Calculated properties

A surface Rh atom (bonded to 9 Rh, and to O of the adsorbate; 0.1 Å above the adsorbate-free surface's top heavy atom; one of 3 alike) beside the adsorbed product of the step OMe* → O* + CH3* (earlier: OMe is adsorbed alone) on pristine rhodium (111) substrate (adsorption density 1.01 nm⁻²) was studied in r2SCAN on r2SCAN+rVV10 geometries (remark: the product may have lower forms), where its ground-state partial charge on Rh from Bader analysis equals 0.19 e, its Bader charge of Rh with the core hole (hole charge included) equals 0.05 e and its peak-to-peak variation of the initial-state rhodium 3d5/2 shift among like atoms equals 0.09 eV.